Relaxed structures from a DFT study of these cases:
- MoO2Cl2 adsorbed on a full inhibitor layer of (dimethylamino)trimethylsilane (bound by SiMe3(NMe2) + H* → SiC3H9* + C2H7N; 3.3 per nm²) on Si0.5Ge0.5(100), with OH on each dimer's Si and H on its Ge, on alternate sides of the row
- the reaction MoO2Cl2 → MoOCl2(H)* + O* (in which the surface's Si-Ge bond parts, with what it took from the surface in brackets) at a full inhibitor layer of (dimethylamino)trimethylsilane (bound by SiMe3(NMe2) + H* → SiC3H9* + C2H7N; 3.3 per nm²) on Si0.5Ge0.5(100), with OH on each dimer's Si and H on its Ge, on alternate sides of the row
- the reaction O-[C3H9Si]* + MoO2Cl2 → O-MoOCl2(O[C3H9Si])* at a full inhibitor layer of (dimethylamino)trimethylsilane (bound by SiMe3(NMe2) + H* → SiC3H9* + C2H7N; 3.3 per nm²) on Si0.5Ge0.5(100), with OH on each dimer's Si and H on its Ge, on alternate sides of the row
- MoO2Cl2 adsorbed on a full inhibitor layer of (dimethylamino)trimethylsilane (bound by SiMe3(NMe2) + H* → SiC3H9* + C2H7N; 3.3 per nm²), less one molecule per cell, on Si0.5Ge0.5(100), with OH on each dimer's Si and H on its Ge, on alternate sides of the row
- the reaction O-H* + MoO2Cl2 → O-MoO2Cl* + HCl at a full inhibitor layer of (dimethylamino)trimethylsilane (bound by SiMe3(NMe2) + H* → SiC3H9* + C2H7N; 3.3 per nm²), less one molecule per cell, on Si0.5Ge0.5(100), with OH on each dimer's Si and H on its Ge, on alternate sides of the row
- the reaction MoO2Cl2 → MoOCl2(H)* + O* (in which the surface's Si-Ge bond parts, with what it took from the surface in brackets) at a full inhibitor layer of (dimethylamino)trimethylsilane (bound by SiMe3(NMe2) + H* → SiC3H9* + C2H7N; 3.3 per nm²), less one molecule per cell, on Si0.5Ge0.5(100), with OH on each dimer's Si and H on its Ge, on alternate sides of the row
- the reaction O-[C3H9Si]* + MoO2Cl2 → O-MoOCl2(O[C3H9Si])* at a full inhibitor layer of (dimethylamino)trimethylsilane (bound by SiMe3(NMe2) + H* → SiC3H9* + C2H7N; 3.3 per nm²), less one molecule per cell, on Si0.5Ge0.5(100), with OH on each dimer's Si and H on its Ge, on alternate sides of the row

They can include metastable forms and reference structures, such as a clean host or a free molecule. Learned potentials proposed many of the starting structures, and made any amorphous part.

A slab (C12Cl2Ge28H56MoO6Si32), relaxed in r2SCAN+rVV10 with the first 32 atoms held:
137
Lattice="11.0667 0 0 0 11.0667 0 0 0 30" pbc="T T F"
H 3.598 0.842 6.015
H 9.121 0.841 6.005
H 4.704 1.916 6.021
H 10.257 1.954 6.036
H 0.807 3.582 6.037
H 6.372 3.599 6.016
H 1.93 4.685 6.029
H 7.483 4.721 6.046
H 9.133 6.326 6.044
H 3.584 6.371 6
H 4.724 7.489 6.036
H 10.237 7.505 6.044
H 0.831 9.102 6.049
H 6.342 9.119 6.042
H 1.928 10.234 6.016
H 7.467 10.225 6.018
Ge 2.767 0 6.959
Ge 8.3 0 6.959
Si 0 2.767 6.959
Ge 5.533 2.767 6.959
Ge 2.767 5.533 6.959
Si 8.3 5.533 6.959
Si 0 8.3 6.959
Si 5.533 8.3 6.959
Si 1.383 1.383 8.343
Ge 6.917 1.383 8.343
Si 4.15 4.15 8.343
Ge 9.683 4.15 8.343
Si 1.383 6.917 8.343
Si 6.917 6.917 8.343
Ge 4.15 9.683 8.343
Ge 9.683 9.683 8.343
Si 2.723 2.808 9.671
Si 0.048 5.515 9.702
Ge 5.538 5.531 9.729
Ge 2.756 8.276 9.74
Si 8.256 8.305 9.684
Si 5.545 11.051 9.715
Ge 0.003 0.041 9.769
Ge 8.332 2.741 9.785
Ge 4.112 1.389 10.986
Ge 9.658 6.902 10.983
Si 1.367 4.129 11.126
Si 6.942 4.158 11.071
Si 1.407 9.693 11.066
Si 9.71 1.401 11.226
Ge 4.161 6.924 11.221
Ge 6.904 9.668 11.161
Ge 5.531 2.774 12.374
Si 8.288 5.545 12.371
Ge 11.05 8.316 12.367
Si 2.777 11.057 12.37
Si 0.034 2.771 12.569
Ge 2.726 5.49 12.607
Si 5.539 8.314 12.638
Ge 8.331 11.061 12.628
Si 1.433 1.287 13.811
Si 6.975 6.842 13.843
Ge 6.811 1.414 13.941
Ge 4.228 4.099 13.949
Ge 9.662 4.248 13.867
Ge 1.274 6.959 13.932
Si 9.776 9.621 13.9
Si 4.108 9.785 13.859
Ge 3.231 2.196 15.098
Ge 7.784 3.312 15.105
Si 6.102 5.05 15.129
Ge 8.79 7.796 15.086
Ge 2.263 8.867 15.066
Si 0.529 10.561 15.076
Si 4.982 0.475 15.188
Si 10.522 6.057 15.206
H 8.459 0.338 16.12
H 10.788 2.692 16.209
H 2.942 5.916 16.158
H 5.172 8.256 16.18
H 2.765 2.565 16.515
H 8.358 8.2 16.504
H 2.575 8.586 16.541
H 8.115 3.039 16.577
O 5.343 0.098 16.742
O 5.881 5.36 16.723
O 0.288 10.852 16.67
O 10.861 5.669 16.758
C 8.626 0.282 17.2
C 3.136 5.805 17.229
C 10.802 2.481 17.283
C 5.255 8.058 17.252
H 2.942 4.76 17.485
H 6.274 8.321 17.549
H 8.375 10.332 17.515
Si 10.38 0.71 17.641
H 0.734 2.728 17.65
H 4.739 2.989 17.627
H 7.92 0.968 17.668
Si 4.879 6.288 17.659
H 2.403 6.423 17.749
H 10.092 3.162 17.753
H 10.468 8.542 17.823
H 4.573 8.747 17.752
H 2.492 0.592 17.857
H 8.074 6.515 18.016
Si 4.95 0.595 18.278
Si 10.508 6.107 18.32
C 5.238 2.427 18.418
H 6.3 2.683 18.378
H 8.369 4.837 18.458
H 0.968 8.078 18.469
C 3.164 0.189 18.618
C 8.69 5.866 18.64
C 10.96 7.899 18.558
H 2.985 10.178 18.663
H 1.435 4.899 19.234
C 10.75 0.287 19.425
H 4.847 2.779 19.376
C 0.398 5.055 19.53
C 5.215 5.979 19.463
H 5.895 9.698 19.508
H 0.51 10.647 19.488
H 7.055 11.028 19.473
H 2.867 0.613 19.582
H 10.65 8.236 19.551
C 5.995 10.783 19.552
H 11.002 4.076 19.669
H 5.281 4.915 19.695
H 8.475 6.103 19.686
H 6.146 6.453 19.778
O 8.415 2.562 19.862
H 9.885 10.908 19.92
H 11.033 1.18 19.988
H 4.405 6.404 20.062
H 5.651 0.038 20.541
H 0.401 5.559 20.502
Mo 7.957 2.724 21.473
O 6.287 2.89 21.518
Cl 8.927 4.552 22.365
Cl 8.565 0.884 22.616

A slab (C12Cl2Ge28H56MoO6Si32), relaxed in r2SCAN+rVV10 with the first 32 atoms held:
137
Lattice="11.0667 0 0 0 11.0667 0 0 0 30" pbc="T T F"
H 3.598 0.842 6.015
H 9.121 0.841 6.005
H 4.704 1.916 6.021
H 10.257 1.954 6.036
H 0.807 3.582 6.037
H 6.372 3.599 6.016
H 1.93 4.685 6.029
H 7.483 4.721 6.046
H 9.133 6.326 6.044
H 3.584 6.371 6
H 4.724 7.489 6.036
H 10.237 7.505 6.044
H 0.831 9.102 6.049
H 6.342 9.119 6.042
H 1.928 10.234 6.016
H 7.467 10.225 6.018
Ge 2.767 0 6.959
Ge 8.3 0 6.959
Si 0 2.767 6.959
Ge 5.533 2.767 6.959
Ge 2.767 5.533 6.959
Si 8.3 5.533 6.959
Si 0 8.3 6.959
Si 5.533 8.3 6.959
Si 1.383 1.383 8.343
Ge 6.917 1.383 8.343
Si 4.15 4.15 8.343
Ge 9.683 4.15 8.343
Si 1.383 6.917 8.343
Si 6.917 6.917 8.343
Ge 4.15 9.683 8.343
Ge 9.683 9.683 8.343
Si 2.722 2.807 9.671
Si 0.047 5.514 9.703
Ge 5.538 5.531 9.728
Ge 2.753 8.28 9.741
Si 8.255 8.305 9.685
Si 5.544 11.049 9.716
Ge 0.003 0.041 9.769
Ge 8.336 2.738 9.783
Ge 4.107 1.384 10.986
Ge 9.659 6.904 10.983
Si 1.365 4.126 11.126
Si 6.945 4.156 11.064
Si 1.404 9.696 11.072
Si 9.712 1.399 11.228
Ge 4.16 6.927 11.219
Ge 6.904 9.667 11.161
Ge 5.535 2.768 12.359
Si 8.289 5.543 12.366
Ge 11.048 8.317 12.373
Si 2.772 11.059 12.381
Si 0.036 2.767 12.576
Ge 2.723 5.493 12.6
Si 5.537 8.316 12.639
Ge 8.333 11.057 12.63
Si 1.431 1.287 13.834
Si 6.974 6.84 13.835
Ge 6.811 1.413 13.933
Ge 4.229 4.097 13.921
Ge 9.662 4.249 13.864
Ge 1.276 6.96 13.934
Si 9.773 9.618 13.911
Si 4.107 9.786 13.866
Ge 3.243 2.212 15.098
Ge 7.779 3.314 15.094
Si 6.091 5.046 15.108
Ge 8.784 7.786 15.089
Ge 2.267 8.863 15.077
Si 0.526 10.551 15.096
Si 4.984 0.48 15.189
Si 10.524 6.054 15.208
H 8.424 0.384 16.113
H 10.737 2.679 16.211
H 2.922 5.861 16.17
H 5.194 8.228 16.195
H 2.81 2.624 16.512
H 8.323 8.17 16.502
H 2.584 8.578 16.549
H 8.111 3.039 16.565
O 5.348 0.104 16.742
O 5.844 5.338 16.697
O 0.268 10.827 16.693
O 10.872 5.662 16.758
C 8.597 0.279 17.188
C 3.106 5.81 17.248
C 10.797 2.459 17.281
C 5.247 8.031 17.27
H 8.355 10.314 17.453
Si 10.351 0.693 17.64
H 0.756 2.672 17.595
H 2.86 4.796 17.573
H 6.254 8.297 17.599
H 7.88 0.931 17.687
H 4.888 3.002 17.746
Si 4.86 6.26 17.661
H 2.409 6.499 17.726
H 2.511 0.813 17.795
H 10.137 3.164 17.787
H 4.542 8.705 17.755
H 8.042 6.186 17.937
H 10.066 8.523 17.936
H 0.717 8.241 18.201
Si 4.938 0.572 18.283
Si 10.499 6.107 18.315
C 3.118 0.305 18.546
C 5.357 2.374 18.508
H 6.431 2.569 18.468
C 10.782 7.935 18.513
H 2.846 10.314 18.52
H 8.51 4.626 18.592
C 8.712 5.698 18.649
C 10.634 0.32 19.443
H 0.516 4.12 19.387
C 5.251 5.876 19.449
H 6.957 10.669 19.407
H 2.841 0.698 19.528
H 4.994 2.716 19.481
H 5.894 4.999 19.524
C 0.498 5.197 19.549
H 1.527 5.557 19.555
H 10.666 8.208 19.565
H 5.563 9.597 19.574
C 5.877 10.642 19.554
H 0.629 0.303 19.692
H 8.431 6.033 19.651
H 10.199 10.428 19.731
H 5.765 6.711 19.931
O 2.866 8.161 19.945
H 4.339 5.675 20.017
H 10.16 1.096 20.051
H 5.662 0.004 20.538
H 0.079 5.374 20.545
Mo 2.725 8.619 21.559
O 2.973 10.276 21.65
Cl 0.665 8.12 22.321
Cl 4.299 7.558 22.769

A slab (C12Cl2Ge28H56MoO6Si32), relaxed in r2SCAN+rVV10 with the first 32 atoms held:
137
Lattice="11.0667 0 0 0 11.0667 0 0 0 30" pbc="T T F"
H 3.598 0.842 6.015
H 9.121 0.841 6.005
H 4.704 1.916 6.021
H 10.257 1.954 6.036
H 0.807 3.582 6.037
H 6.372 3.599 6.016
H 1.93 4.685 6.029
H 7.483 4.721 6.046
H 9.133 6.326 6.044
H 3.584 6.371 6
H 4.724 7.489 6.036
H 10.237 7.505 6.044
H 0.831 9.102 6.049
H 6.342 9.119 6.042
H 1.928 10.234 6.016
H 7.467 10.225 6.018
Ge 2.767 0 6.959
Ge 8.3 0 6.959
Si 0 2.767 6.959
Ge 5.533 2.767 6.959
Ge 2.767 5.533 6.959
Si 8.3 5.533 6.959
Si 0 8.3 6.959
Si 5.533 8.3 6.959
Si 1.383 1.383 8.343
Ge 6.917 1.383 8.343
Si 4.15 4.15 8.343
Ge 9.683 4.15 8.343
Si 1.383 6.917 8.343
Si 6.917 6.917 8.343
Ge 4.15 9.683 8.343
Ge 9.683 9.683 8.343
Si 2.723 2.808 9.672
Si 0.047 5.515 9.704
Ge 5.538 5.53 9.73
Ge 2.756 8.276 9.74
Si 8.256 8.305 9.685
Si 5.545 11.05 9.716
Ge 0.003 0.042 9.769
Ge 8.333 2.741 9.785
Ge 4.111 1.387 10.988
Ge 9.657 6.902 10.986
Si 1.367 4.128 11.128
Si 6.943 4.158 11.073
Si 1.406 9.693 11.066
Si 9.711 1.402 11.227
Ge 4.161 6.923 11.222
Ge 6.905 9.667 11.163
Ge 5.532 2.771 12.374
Si 8.286 5.545 12.376
Ge 11.051 8.316 12.368
Si 2.775 11.056 12.373
Si 0.034 2.77 12.573
Ge 2.725 5.491 12.608
Si 5.54 8.312 12.64
Ge 8.332 11.062 12.629
Si 1.433 1.286 13.817
Ge 6.813 1.415 13.945
Ge 4.226 4.096 13.947
Ge 9.663 4.25 13.871
Si 6.972 6.841 13.852
Ge 1.275 6.961 13.936
Si 9.776 9.621 13.901
Si 4.109 9.785 13.86
Ge 3.233 2.195 15.102
Ge 7.786 3.315 15.109
Si 6.094 5.045 15.135
Ge 8.79 7.798 15.09
Ge 2.266 8.869 15.071
Si 0.527 10.56 15.083
Si 4.985 0.472 15.19
Si 10.523 6.059 15.211
H 8.455 0.372 16.106
H 2.93 5.924 16.134
H 5.202 8.247 16.224
H 10.815 2.702 16.255
H 2.763 2.563 16.517
H 8.356 8.211 16.504
H 2.586 8.592 16.544
H 8.126 3.048 16.58
O 5.346 0.084 16.742
O 5.853 5.341 16.729
O 0.28 10.847 16.677
O 10.865 5.666 16.763
C 8.613 0.299 17.186
C 3.104 5.812 17.208
C 10.809 2.474 17.325
C 5.257 8.035 17.296
H 2.883 4.773 17.466
H 8.346 10.349 17.486
Si 10.367 0.7 17.648
H 6.272 8.279 17.619
H 7.913 0.988 17.659
H 0.737 2.709 17.714
H 4.637 2.99 17.727
Si 4.848 6.263 17.666
H 2.377 6.447 17.714
H 2.518 0.551 17.834
H 10.093 3.15 17.793
H 10.431 8.567 17.83
H 4.572 8.725 17.789
H 8.078 6.497 17.949
H 6.294 2.691 18.241
Si 4.966 0.585 18.279
Si 10.509 6.131 18.317
C 5.253 2.415 18.421
H 0.966 8.112 18.387
H 8.38 4.86 18.522
C 10.966 7.924 18.534
C 3.178 0.187 18.624
C 8.69 5.902 18.629
H 3.001 10.179 18.72
H 1.446 5.008 19.32
C 10.698 0.253 19.432
H 4.999 2.731 19.436
C 5.146 5.919 19.471
H 10.71 8.256 19.543
H 5.953 9.695 19.49
H 0.572 10.777 19.526
H 7.072 11.062 19.489
H 2.867 0.658 19.561
C 0.385 5.1 19.556
C 6.02 10.782 19.552
H 11.037 4.096 19.651
H 4.912 4.889 19.74
H 6.183 6.117 19.747
H 8.46 6.217 19.651
H 9.904 10.695 19.847
O 8.326 2.654 19.904
H 10.769 1.153 20.048
H 4.51 6.575 20.072
H 5.656 0.013 20.541
H 0.304 5.586 20.533
Mo 7.895 2.822 21.522
O 6.22 2.75 21.62
Cl 8.608 4.807 22.309
Cl 8.788 1.131 22.707

A slab (C12Ge28H56O4Si32), relaxed in r2SCAN+rVV10 with the first 32 atoms held:
132
Lattice="11.0667 0 0 0 11.0667 0 0 0 27.5" pbc="T T F"
H 3.598 0.842 6.015
H 9.121 0.841 6.005
H 4.704 1.916 6.021
H 10.257 1.954 6.036
H 0.807 3.582 6.037
H 6.372 3.599 6.016
H 1.93 4.685 6.029
H 7.483 4.721 6.046
H 9.133 6.326 6.044
H 3.584 6.371 6
H 4.724 7.489 6.036
H 10.237 7.505 6.044
H 0.831 9.102 6.049
H 6.342 9.119 6.042
H 1.928 10.234 6.016
H 7.467 10.225 6.018
Ge 2.767 0 6.959
Ge 8.3 0 6.959
Si 0 2.767 6.959
Ge 5.533 2.767 6.959
Ge 2.767 5.533 6.959
Si 8.3 5.533 6.959
Si 0 8.3 6.959
Si 5.533 8.3 6.959
Si 1.383 1.383 8.343
Ge 6.917 1.383 8.343
Si 4.15 4.15 8.343
Ge 9.683 4.15 8.343
Si 1.383 6.917 8.343
Si 6.917 6.917 8.343
Ge 4.15 9.683 8.343
Ge 9.683 9.683 8.343
Si 2.722 2.808 9.669
Si 0.047 5.515 9.702
Ge 5.538 5.531 9.728
Ge 2.755 8.278 9.74
Si 8.255 8.305 9.683
Si 5.546 11.049 9.714
Ge 0.004 0.041 9.768
Ge 8.335 2.739 9.784
Ge 4.109 1.385 10.982
Ge 9.658 6.904 10.983
Si 1.365 4.127 11.125
Si 6.943 4.157 11.068
Si 1.406 9.696 11.069
Si 9.713 1.399 11.227
Ge 4.162 6.924 11.22
Ge 6.906 9.667 11.161
Ge 5.531 2.769 12.362
Si 8.287 5.546 12.368
Ge 11.048 8.319 12.368
Si 2.775 11.06 12.374
Si 0.036 2.769 12.571
Ge 2.724 5.491 12.6
Si 5.54 8.313 12.637
Ge 8.334 11.058 12.627
Si 1.436 1.288 13.823
Si 6.973 6.84 13.844
Ge 6.809 1.411 13.931
Ge 4.227 4.094 13.932
Ge 9.663 4.25 13.862
Ge 1.274 6.959 13.928
Si 9.777 9.622 13.91
Si 4.11 9.786 13.858
Ge 3.245 2.199 15.102
Ge 7.778 3.313 15.085
Si 6.092 5.041 15.116
Ge 8.79 7.79 15.086
Ge 2.267 8.864 15.061
Si 0.537 10.557 15.086
Si 4.986 0.473 15.186
Si 10.524 6.057 15.201
H 8.47 0.387 16.033
H 10.781 2.683 16.105
H 2.931 5.904 16.07
H 5.208 8.217 16.126
H 2.813 2.576 16.528
H 8.357 8.173 16.51
H 2.576 8.586 16.537
H 8.099 3.041 16.56
O 5.344 0.094 16.742
O 5.846 5.325 16.714
O 0.305 10.847 16.688
O 10.866 5.674 16.756
C 8.629 0.286 17.11
C 3.094 5.814 17.148
C 10.8 2.499 17.183
C 5.252 8.035 17.203
H 2.872 4.779 17.422
H 8.41 10.313 17.37
H 0.739 2.743 17.535
H 6.263 8.287 17.532
Si 10.366 0.741 17.586
H 7.889 0.92 17.599
H 10.106 3.208 17.635
Si 4.832 6.275 17.614
H 2.358 6.456 17.632
H 4.563 8.738 17.669
H 4.813 2.965 17.855
H 10.317 8.527 17.931
H 2.538 0.75 17.983
H 8.061 6.391 18.03
Si 4.995 0.521 18.305
Si 10.512 6.08 18.324
H 6.429 2.563 18.418
H 0.891 8.115 18.404
C 5.369 2.33 18.549
H 8.425 4.727 18.455
C 8.706 5.765 18.65
C 10.906 7.882 18.587
H 2.931 10.202 18.552
C 3.194 0.191 18.654
H 1.518 5.086 19.324
H 7.09 10.65 19.301
C 10.622 0.436 19.402
C 5.105 5.967 19.428
H 0.132 4.015 19.543
C 0.447 5.059 19.523
H 5.735 9.548 19.549
C 6.022 10.6 19.512
H 5.09 2.623 19.565
H 10.683 8.159 19.621
H 2.961 0.493 19.679
H 0.56 0.719 19.723
H 4.952 4.919 19.687
H 8.477 5.977 19.698
H 6.111 6.252 19.741
H 10.459 10.458 19.67
H 9.908 1.042 19.968
H 4.392 6.561 20.008
H 0.289 5.467 20.527
H 5.866 11.018 20.511

A slab (C12Ge28H56O4Si32), relaxed in r2SCAN+rVV10 with the first 32 atoms held:
132
Lattice="11.0667 0 0 0 11.0667 0 0 0 27.5" pbc="T T F"
H 3.598 0.842 6.015
H 9.121 0.841 6.005
H 4.704 1.916 6.021
H 10.257 1.954 6.036
H 0.807 3.582 6.037
H 6.372 3.599 6.016
H 1.93 4.685 6.029
H 7.483 4.721 6.046
H 9.133 6.326 6.044
H 3.584 6.371 6
H 4.724 7.489 6.036
H 10.237 7.505 6.044
H 0.831 9.102 6.049
H 6.342 9.119 6.042
H 1.928 10.234 6.016
H 7.467 10.225 6.018
Ge 2.767 0 6.959
Ge 8.3 0 6.959
Si 0 2.767 6.959
Ge 5.533 2.767 6.959
Ge 2.767 5.533 6.959
Si 8.3 5.533 6.959
Si 0 8.3 6.959
Si 5.533 8.3 6.959
Si 1.383 1.383 8.343
Ge 6.917 1.383 8.343
Si 4.15 4.15 8.343
Ge 9.683 4.15 8.343
Si 1.383 6.917 8.343
Si 6.917 6.917 8.343
Ge 4.15 9.683 8.343
Ge 9.683 9.683 8.343
Si 2.72 2.808 9.672
Si 0.047 5.513 9.705
Ge 5.538 5.531 9.727
Ge 2.757 8.272 9.736
Si 8.257 8.305 9.682
Si 5.545 11.054 9.714
Ge 0.006 0.042 9.768
Ge 8.332 2.743 9.784
Ge 4.112 1.393 10.988
Ge 9.655 6.9 10.985
Si 1.362 4.122 11.134
Si 6.944 4.164 11.071
Si 1.407 9.687 11.061
Si 9.721 1.412 11.224
Ge 4.152 6.91 11.221
Ge 6.909 9.671 11.156
Ge 5.525 2.792 12.372
Si 8.29 5.544 12.38
Ge 11.055 8.306 12.364
Si 2.776 11.051 12.361
Ge 8.346 0.005 12.609
Si 0.033 2.774 12.594
Ge 2.716 5.476 12.619
Si 5.538 8.305 12.613
Si 1.443 1.27 13.82
Si 6.963 6.85 13.832
Si 4.117 9.768 13.83
Ge 6.836 1.44 13.909
Ge 9.658 4.267 13.905
Ge 1.261 6.941 13.944
Si 9.783 9.627 13.881
Ge 4.217 4.091 13.976
Ge 2.288 8.832 15.048
Si 5.036 0.454 15.122
Ge 3.265 2.138 15.105
Ge 7.756 3.345 15.118
Ge 8.757 7.835 15.065
Si 0.545 10.53 15.072
Si 6.069 5.101 15.152
Si 10.485 6.106 15.246
H 8.457 0.442 16.095
H 10.867 2.626 16.061
H 8.276 8.282 16.447
H 5.155 8.375 16.427
H 2.625 8.511 16.507
H 2.851 2.408 16.559
H 8.091 3.053 16.587
O 5.477 0.126 16.664
H 2.769 4.635 16.714
O 5.821 5.511 16.727
O 0.291 10.809 16.671
O 10.778 5.79 16.829
C 10.871 2.486 17.147
C 8.647 0.324 17.166
H 5.279 2.532 17.341
H 2.979 6.293 17.256
H 8.442 10.346 17.411
H 0.812 2.722 17.498
C 3.118 5.248 17.546
C 5.211 8.512 17.511
Si 10.405 0.743 17.587
H 10.187 3.224 17.561
H 2.565 10.677 17.627
H 7.917 0.943 17.688
H 6.169 8.103 17.839
H 4.42 7.903 17.948
Si 4.9 4.935 17.983
H 0.507 8.565 18.029
Si 5.02 10.302 17.984
C 5.306 3.137 18.248
H 8.107 6.265 18.16
H 2.466 5.047 18.398
Si 10.591 6.312 18.394
H 8.667 7.903 18.496
C 3.275 10.759 18.451
H 6.312 3.051 18.668
C 8.834 6.85 18.729
H 1.717 7.467 18.698
C 0.663 7.745 18.736
H 3.242 0.724 18.813
H 4.61 2.687 18.962
H 0.765 4.331 19.338
H 2.909 10.113 19.254
H 7.133 10.323 19.318
C 10.741 0.397 19.383
C 6.113 10.688 19.444
H 0.725 0.554 19.634
H 10.099 4.208 19.615
C 10.938 4.906 19.575
C 5.326 5.777 19.593
H 10.48 10.435 19.644
H 6.155 0.691 19.655
H 4.964 6.8 19.682
H 0.458 8.134 19.738
H 6.403 5.786 19.762
H 8.621 6.709 19.793
H 10.141 1.062 20.012
H 5.693 10.195 20.327
H 4.873 5.194 20.401
H 11.062 5.323 20.579

A slab (C12Cl2Ge28H56MoO6Si32), relaxed in r2SCAN+rVV10 with the first 32 atoms held:
137
Lattice="11.0667 0 0 0 11.0667 0 0 0 30" pbc="T T F"
H 3.598 0.842 6.015
H 9.121 0.841 6.005
H 4.704 1.916 6.021
H 10.257 1.954 6.036
H 0.807 3.582 6.037
H 6.372 3.599 6.017
H 1.93 4.685 6.029
H 7.483 4.721 6.046
H 9.133 6.326 6.044
H 3.584 6.371 6
H 4.724 7.489 6.036
H 10.237 7.505 6.044
H 0.831 9.102 6.049
H 6.342 9.119 6.042
H 1.928 10.234 6.017
H 7.467 10.225 6.018
Ge 2.767 0 6.959
Ge 8.3 0 6.959
Si 0 2.767 6.959
Ge 5.533 2.767 6.959
Ge 2.767 5.533 6.959
Si 8.3 5.533 6.959
Si 0 8.3 6.959
Si 5.533 8.3 6.959
Si 1.383 1.383 8.343
Ge 6.917 1.383 8.343
Si 4.15 4.15 8.343
Ge 9.683 4.15 8.343
Si 1.383 6.917 8.343
Si 6.917 6.917 8.343
Ge 4.15 9.683 8.343
Ge 9.683 9.683 8.343
Si 2.73 2.81 9.666
Si 0.026 5.522 9.72
Ge 5.533 5.529 9.732
Ge 2.752 8.271 9.73
Si 8.269 8.289 9.684
Si 5.553 11.052 9.708
Ge 0.002 0.045 9.767
Ge 8.335 2.749 9.783
Ge 4.132 1.399 10.979
Ge 9.624 6.887 11.049
Si 1.369 4.131 11.113
Si 6.952 4.167 11.078
Si 1.398 9.68 11.05
Ge 6.93 9.667 11.131
Si 9.724 1.428 11.222
Ge 4.131 6.904 11.217
Si 2.775 11.061 12.317
Ge 5.559 2.788 12.382
Ge 11.056 8.312 12.385
Si 8.214 5.538 12.475
Si 0.063 2.783 12.577
Ge 2.689 5.468 12.627
Si 5.534 8.318 12.558
Ge 8.374 11.06 12.593
Si 4.132 9.781 13.743
Si 1.462 1.265 13.794
Ge 6.825 1.361 13.908
Ge 4.197 4.049 13.938
Ge 9.753 4.319 13.918
Si 6.847 6.895 13.901
Si 9.813 9.66 13.904
Ge 1.238 6.942 13.982
Ge 8.698 7.895 15.023
Ge 2.367 8.822 14.994
Si 5.018 0.389 15.142
Ge 3.29 2.092 15.082
Si 0.633 10.526 15.082
Ge 8.111 3.035 15.153
Si 5.67 5.343 15.311
Si 10.394 6.208 15.317
O 6.951 4.398 15.796
H 2.337 4.54 16.043
H 8.787 0.462 16.164
H 2.836 8.519 16.418
H 2.858 2.373 16.516
H 1.973 6.188 16.526
H 8.342 8.271 16.456
H 0.184 2.761 16.609
O 5.4 11.019 16.643
O 4.895 5.741 16.669
O 0.549 10.829 16.68
C 2.223 5.199 16.905
O 10.376 5.996 16.941
H 5.013 8.041 17.101
C 8.972 0.138 17.194
H 8.986 2.615 17.248
H 6.654 8.642 17.246
H 8.938 10.112 17.177
H 1.384 4.827 17.486
O 6.362 2.215 17.556
C 0.241 2.355 17.623
Mo 7.548 3.368 17.611
H 0.681 8.788 17.702
H 8.155 0.492 17.81
Si 10.68 0.608 17.775
C 5.697 8.562 17.768
H 1.302 2.316 17.894
Si 3.809 5.275 17.857
H 2.674 10.305 17.858
H 4.18 2.773 18.069
H 1.856 7.531 18.081
Si 5.175 10.296 18.123
H 10.815 3.043 18.307
Si 10.558 6.759 18.438
C 0.904 7.954 18.37
H 8.17 7.599 18.492
H 5.857 7.944 18.648
C 3.405 10.57 18.622
C 4.065 3.639 18.714
Cl 7.186 5.39 18.676
H 9.347 8.88 18.748
H 3.268 0.562 18.866
H 3.668 7.524 19.032
C 9.12 7.835 18.954
H 3.145 3.499 19.296
C 3.776 6.474 19.284
H 4.894 3.657 19.422
H 1.025 8.383 19.37
H 7.267 10.709 19.449
C 11.014 0.06 19.518
H 0.692 4.862 19.542
H 3.171 9.998 19.524
C 6.207 10.952 19.521
H 6.113 0.958 19.684
Cl 8.458 2.676 19.697
C 10.863 5.457 19.726
H 1.018 11.015 19.688
H 10.019 4.776 19.844
H 10.525 10.195 19.796
H 2.93 6.192 19.919
H 4.685 6.351 19.877
H 8.985 7.734 20.035
H 10.642 0.841 20.185
H 5.831 10.451 20.421
H 11.002 5.97 20.683
